GaN in P63mc, wurtzite structure, under a constant hydrostatic pressure of 4 GPa, in shear on (0001) along [1-100], other stresses relaxed, stress and strain counted from the hydrostatic state by r2SCAN meta-GGA → minimum eigenvalue of the acoustic tensor at 31.5% shear strain 11.8 GPa
C in Fd-3m, no. 227, in shear on (001) along [110], other stresses relaxed by r2SCAN meta-GGA → minimum eigenvalue of the acoustic tensor at 14% shear strain 385.1 GPa, minimum eigenvalue of the acoustic tensor at 17.5% shear strain 290.8 GPa
MoSi2 in I4/mmm, no. 139, C11b structure, in biaxial tension in (100), equal strains in the plane, free along its normal by r2SCAN meta-GGA (remark: past the first instability in r2SCAN) → minimum acoustic tensor eigenvalue ρv² under 10% biaxial strain 52.9 GPa
Ir in Fm-3m, no. 225, in compression along [100], other stresses relaxed by r2SCAN meta-GGA (remark: past the first instability in r2SCAN) → stiffness of the softest long-wavelength acoustic mode at 10% compressive strain 104.2 GPa, stiffness of the softest long-wavelength acoustic mode at 12% compressive strain 42.5 GPa
HfO2 in P21/c, no. 14, baddeleyite structure, axes a < b < c, β = 100°, in compression along [100], other stresses relaxed by r2SCAN meta-GGA → stiffness of the softest long-wavelength acoustic mode at 10% compressive strain 34.6 GPa
GaAs in F-43m, in tension along [110], other stresses relaxed by r2SCAN meta-GGA → minimum eigenvalue of the acoustic tensor at 20% tensile strain 6.9 GPa
WSi2 in I4/mmm, no. 139, C11b structure, in uniaxial strain normal to (100), lateral lattice held by r2SCAN meta-GGA → minimum eigenvalue of the acoustic tensor at 12% tensile strain 104.0 GPa, minimum eigenvalue of the acoustic tensor at 15% tensile strain 78.9 GPa
Si3N4 in P63/m, no. 176, β-Si3N4-type structure, in compression along [2-1-10], other stresses relaxed by r2SCAN meta-GGA (remark: the structure may change to another form before the highest stress) → stiffness of the softest long-wavelength acoustic mode at 24% compressive strain 25.2 GPa
W in Im-3m, in uniaxial strain normal to (111), lateral lattice held by r2SCAN meta-GGA → minimum eigenvalue of the acoustic tensor at 27% tensile strain 26.7 GPa
Mo in Im-3m, in shear on (110) along [001], other stresses relaxed by r2SCAN meta-GGA → minimum eigenvalue of the acoustic tensor at 28% shear strain 25.4 GPa
RuAl in Pm-3m, no. 221, in shear on (110) along [1-11], other stresses relaxed by r2SCAN meta-GGA → minimum eigenvalue of the acoustic tensor at 14% shear strain 69.7 GPa, minimum eigenvalue of the acoustic tensor at 17.5% shear strain 54.0 GPa
CoSi2 in Fm-3m, no. 225, fluorite-type structure, in tension along [100], other stresses relaxed by r2SCAN meta-GGA (remark: run without spin, though a magnetic state lies lower at the highest stress; past the first instability in r2SCAN) → minimum eigenvalue of the acoustic tensor at 15% tensile strain 10.1 GPa, minimum eigenvalue of the acoustic tensor at 17.5% tensile strain 4.8 GPa, minimum eigenvalue of the acoustic tensor at 20% tensile strain 6.0 GPa, minimum eigenvalue of the acoustic tensor at 30% tensile strain 50.4 GPa, minimum eigenvalue of the acoustic tensor at 47.5% tensile strain 11.7 GPa
Rh in Fm-3m, in tension along [111], other stresses relaxed by r2SCAN meta-GGA (remark: run without spin, though a magnetic state lies lower at the highest stress) → minimum eigenvalue of the acoustic tensor at 5% tensile strain 93.4 GPa, minimum eigenvalue of the acoustic tensor at 7.5% tensile strain 71.9 GPa
TaN in P-6m2, WC-type structure, under a constant hydrostatic tension of 2 GPa, in shear on (0001) along [1-100], other stresses relaxed, stress and strain counted from the hydrostatic state by r2SCAN meta-GGA → minimum eigenvalue of the acoustic tensor at 14% shear strain 53.6 GPa